Computed values

Compound; Case; Theory; Remark; Result
the gas-phase reaction Nb(NtBu)(OiPr)3 → Nb(NtBu)(OH)(OiPr)2 + propene; -; PBE0-D3(BJ); not checked against measurements; "ΔH(298 K) of reaction 86.2 kJ mol⁻¹; reaction entropy change at 298 K, 1 bar 210 J/(mol K)"
gas-phase reaction Al(Me-amd)Cl2 → Al(CH3NC(CH3)NCH2)Cl2 + H; Me-amd: N,N'-dimethylacetamidinate; RPBE//PBE0-D3(BJ); not checked against measurements; enthalpy change for the reaction at 298 K 335.8 kJ mol⁻¹
gas-phase reaction BCl2(NHEt) → BCl2(NH2) + C2H4; -; ωB97M-V//PBE0-D3(BJ); not checked against measurements; "ΔH(298 K) of reaction 74.6 kJ mol⁻¹; Gibbs free energy of reaction at 298 K and 1 bar 31 kJ mol⁻¹; Gibbs free energy of reaction at 500 K and 1 bar -1 kJ mol⁻¹; Gibbs free energy of reaction at 700 K and 1 bar -32 kJ mol⁻¹"
gas-phase reaction HfCpCl3 + C6H5OH → Hf(OC6H5)Cl3 + CpH; "second reactant: a molecular model of a phenolic hydroxyl; surface modeled: an oxidised carbon mask, or a resist"; PW6B95-D3(BJ)//ωB97X-D3(BJ); not checked against measurements; molar reaction enthalpy Δ_rH at T = 298 K 27.2 kJ mol⁻¹
gas-phase reaction AsH2(NiPr2) → AsH + HNiPr2; -; CCSD(T)//PBE0-D3(BJ); not checked against measurements; ΔH(298 K) of reaction 109.3 kJ mol⁻¹
vapor-phase oxidative addition (OA) step W(CO)5 + CH4 → WH(CH3)(CO)5; -; PBE0-D3(BJ)//ωB97X-D3(BJ); the same calculation in ωB97M-V missed its lab check on transition metals' reaction enthalpies; molar reaction enthalpy Δ_rH at T = 298 K 52.4 kJ mol⁻¹
gas-phase reaction cyclo[C(CH(CH3)2)CH2CH2CH(CH3)CH2CH] → cyclo[C(CH(CH3)2)CHCH2CH(CH3)CHCH] + H2; -; rev-vdW-DF2//PBE0-D3(BJ); not checked against measurements; enthalpy change for the reaction at 298 K 100.6 kJ mol⁻¹
gas-phase reaction cyclo[C(CH3)(SiH3)CHCHCHCH] → cyclo[CH(CH3)CHCHCHCH] + SiH2; -; CCSD(T)//PBE0-D3(BJ); not checked against measurements; enthalpy change for the reaction at 298 K 238.3 kJ mol⁻¹
protonolysis reaction SiH(CH3)3(g) + HI(g) → SiHI(CH3)2(g) + CH4(g); -; CCSD(T)//ωB97X-D3(BJ); -; molar reaction enthalpy Δ_rH at T = 298 K -93.4 kJ mol⁻¹
ZrCl4 + Al(CH3)3 → Zr(CH3)Cl3 + Al(CH3)2Cl (gas-phase ligand exchange); -; r2SCAN-D4//ωB97X-D3(BJ); not checked against measurements; molar reaction enthalpy Δ_rH at T = 298 K 13.8 kJ mol⁻¹
gas-phase silylation Cu(iPr-amd) + SiH4 → Cu(SiH3) + HiPr-amd; HiPr-amd: N,N'-diisopropylacetamidine, iPr-amd: N,N'-diisopropylacetamidinate; PW6B95-D3(BJ)//ωB97X-D3(BJ); not checked against measurements; molar reaction enthalpy Δ_rH at T = 298 K -12.0 kJ mol⁻¹
gas-phase reaction Al(Me-amd)(C2H5)2 → Al(Me-amd) + CH3CH2CH2CH3; Me-amd: N,N'-dimethylacetamidinate; r2SCAN-D4//PBE0-D3(BJ); not checked against measurements; enthalpy change for the reaction at 298 K 164.2 kJ mol⁻¹
gas-phase reaction Zr(NMe2)4 → ZrH(NMe2)3 + MeN=CH2; -; r2SCAN-D4//PBE0-D3(BJ); not checked against measurements; ΔH(298 K) of reaction 191.7 kJ mol⁻¹
InF3 + SiH3N(CH3)2 → In(N(CH3)2)F2 + SiH3F (ligand exchange, gas phase); -; ωB97M-V//ωB97X-D3(BJ); not checked against measurements; "molar reaction enthalpy Δ_rH at T = 298 K -49.2 kJ mol⁻¹; Gibbs free energy change for the reaction at 100 °C and 1 bar -48.9 kJ mol⁻¹; Gibbs free energy change for the reaction at 200 °C and 1 bar -48.0 kJ mol⁻¹; Gibbs free energy change for the reaction at 300 °C and 1 bar -47.0 kJ mol⁻¹; Gibbs free energy change for the reaction at 400 °C and 1 bar -45.8 kJ mol⁻¹"
gas-phase reaction Ti(C5Me5)(OMe)3 + H2 → Ti(C5Me5)H(OMe)2 + MeOH; -; CCSD(T)//PBE0-D3(BJ); not checked against measurements; ΔH(298 K) of reaction 119.7 kJ mol⁻¹
gas-phase reaction CoCp(CO) + C6H5OH → CoH(OC6H5)Cp(CO); "second reactant: a molecular model of a phenolic hydroxyl; surface modeled: an oxidised carbon mask, or a resist"; PW6B95-D3(BJ)//ωB97X-D3(BJ); not checked against measurements; molar reaction enthalpy Δ_rH at T = 298 K 34.4 kJ mol⁻¹
gas-phase reaction vtms → Si(CH2)(CH3)(CHCH2) + CH4; vtms: vinyltrimethylsilane, SiC5H12; CCSD(T)//PBE0-D3(BJ); not checked against measurements; enthalpy change for the reaction at 298 K 201.5 kJ mol⁻¹
gas-phase reaction W(NMe2)6 + NH3 → W(NH2)(NMe2)5 + HNMe2; -; r2SCAN-D4//PBE0-D3(BJ); not checked against measurements; ΔH(298 K) of reaction 16.0 kJ mol⁻¹
gas-phase reaction CH3C(O)OH + Si(O)(OSiH3)3 → CH2C(O)OH + Si(OH)(OSiH3)3; "second reactant: a molecular model of a non-bridging oxygen, which is an Si-O radical; surface modeled: silica"; PW6B95-D3(BJ)//ωB97X-D3(BJ); not checked against measurements; molar reaction enthalpy Δ_rH at T = 298 K -92.4 kJ mol⁻¹
gas-phase reaction Rh(CH2CHCH2)3 + SiH3N(CH3)2 → Rh(CH2CHCH2)2(N(CH3)2) + SiH3CH2CHCH2; -; PBE0-D3(BJ)//ωB97X-D3(BJ); not checked against measurements; molar reaction enthalpy Δ_rH at T = 298 K 121.8 kJ mol⁻¹
the gas-phase protolysis MoOF4 + CH3OH → MoO(CH3O)F3 + HF; -; PW6B95-D3(BJ)//ωB97X-D3(BJ); the same calculation in ωB97M-V missed its lab check on transition metals' reaction enthalpies; molar reaction enthalpy Δ_rH at T = 298 K -10.5 kJ mol⁻¹
vapor-phase oxidative addition (OA) step IrCl3 + HCl → IrHCl4; -; PW6B95-D3(BJ)//ωB97X-D3(BJ); "the same calculation in ωB97M-V missed its lab check on transition metals' reaction enthalpies; strong spin-orbit coupling is left out"; molar reaction enthalpy Δ_rH at T = 298 K -29.6 kJ mol⁻¹
gas-phase ligand exchange RhCp(CO)2 + Al(CH3)3 → Rh(CH3)(CO)2 + Al(CH3)2Cp; -; PW6B95-D3(BJ)//ωB97X-D3(BJ); not checked against measurements; molar reaction enthalpy Δ_rH at T = 298 K 144.2 kJ mol⁻¹
gas-phase protolysis MoCp(CO)2(NO) + CH3OH → Mo(CH3O)(CO)2(NO) + CpH; -; PBE0-D3(BJ)//ωB97X-D3(BJ); the same calculation in ωB97M-V missed its lab check on transition metals' reaction enthalpies; molar reaction enthalpy Δ_rH at T = 298 K 136.1 kJ mol⁻¹
the gas-phase abstraction InCl3 + SiH3 → InCl2 + SiH3Cl; -; PBE0-D3(BJ)//ωB97X-D3(BJ); -; molar reaction enthalpy Δ_rH at T = 298 K -96.5 kJ mol⁻¹
gas-phase reaction CHCF → CCF + H; -; PBE0-D3(BJ); -; "enthalpy change for the reaction at 298 K 546.7 kJ mol⁻¹; ΔS at 298 K and 1 bar 128 J/(mol K)"
the gas-phase reaction Al(N(CH3)2)2(MeCp) → AlH(N(CH3)2)(MeCp) + CH3NCH2; -; ωB97M-V//PBE0-D3(BJ); not checked against measurements; enthalpy change for the reaction at 298 K 146.3 kJ mol⁻¹
protonolysis reaction SiH(CH3)3(g) + HI(g) → SiI(CH3)3(g) + H2(g); -; ωB97M-V//ωB97X-D3(BJ); -; "molar reaction enthalpy Δ_rH at T = 298 K -86.0 kJ mol⁻¹; Gibbs free energy change for the reaction at 100 °C and 1 bar -76.1 kJ mol⁻¹; Gibbs free energy change for the reaction at 200 °C and 1 bar -73.8 kJ mol⁻¹; Gibbs free energy change for the reaction at 300 °C and 1 bar -71.7 kJ mol⁻¹; Gibbs free energy change for the reaction at 400 °C and 1 bar -69.9 kJ mol⁻¹"
gas-phase reaction Si(CH3)3(OCH(CH2N(CH3)2)(CH3)) → CH3N(CH3)CH2C(CH3)O + SiH(CH3)3; -; rev-vdW-DF2//PBE0-D3(BJ); not checked against measurements; enthalpy change for the reaction at 298 K 146.0 kJ mol⁻¹
the gas-phase insertion TaCl5 + SiCl2 → Ta(SiCl3)Cl4; -; CCSD(T)//ωB97X-D3(BJ); the same calculation in ωB97M-V missed its lab check on transition metals' reaction enthalpies; molar reaction enthalpy Δ_rH at T = 298 K -111.8 kJ mol⁻¹
gas-phase reaction cyclo[C(CH3)CH2CH2CHCHCH] → cyclo[C(CH2)CH2CHCHCHCH] + H2; -; optB88-vdW//PBE0-D3(BJ); not checked against measurements; enthalpy change for the reaction at 298 K 96.7 kJ mol⁻¹
gas-phase reaction CH3C(NH)NH2 → NH2CNH + CH3; -; RPBE//PBE0-D3(BJ); not checked against measurements; enthalpy change for the reaction at 298 K 330.4 kJ mol⁻¹